Calculated properties

- copper dialuminide in I4/mcm, No. 140, C16-type structure, fully relaxed shear deformation in the (110)[001] system: r2SCAN meta-GGA Al–Al distance for the most elongated Al–Al neighbor pair under 17.5% shear strain 2.969 Å, Al–Al distance for the most elongated Al–Al neighbor pair under 21% shear strain 3.030 Å, Al–Al distance for the most elongated Al–Al neighbor pair under 22.8% shear strain 3.064 Å